DFT results

monoclinic SnGeSi2O8 (C2/m, monoclinic) was studied in r²SCAN, where its reciprocal of the direction-averaged inverse hole effective mass equals 1.325 m₀.
Within MACE-MPA-0 (machine-learned potential), orthorhombic TaTi2Si6 (C222, orthorhombic) is found to have a volume per atom of 14.2 Å^3/atom.
Within PBE+D3(BJ), trigonal MoVS3Te (P3m1, trigonal) (+1.2% equibiaxial strain in (0001)) is found to have a length of lattice vector a of 3.279 Å, a unit cell dimension c of 11.99 Å, a theoretical density of 5.511 g/cc, an average nearest-neighbor distance ⟨d_NN⟩ of 2.440 Å, a minimum first-shell distance around Te of 2.712 Å and a maximum distance from Te to its first-shell neighbors of 2.712 Å.
Within LDA, trigonal SnMoS3Te (P3m1, trigonal) is found to have a volume per atom of 20.8 Å^3/atom.